{"formula": "Mn₂CuSe₄", "sg": "No. 227", "case": "noncollinear tetrahedral spin configuration", "xc": "PBEsol", "magnetization M [μB per atom]": 0.00}
{"formula": "Ni₅TiSc₄", "sg": "No. 123", "xc": "SG4", "average volume per atom [Å^3/atom]": 14.9}
{"formula": "Mg₂N₂S", "sg": "No. 12", "xc": "r²SCAN", "average volume per atom [Å^3/atom]": 13.4}
{"formula": "Zn2V2Se3S3", "sg": "Pm", "xc": "PBEsol+SOC", "mean density of states in a window of roughly ±0.2 eV centred on EF [states/eV per atom]": 0.512, "maximum spin magnetic moment on a single atom [Bohr magnetons]": 1.285, "maximum absolute local orbital moment [Bohr magnetons]": 0.025}